Computed values

MoB (I41/amd) / r²SCAN / shear elastic modulus 217 GPa / E-modulus 533 GPa [experiment: Young's modulus 345 GPa (α, 298 K)]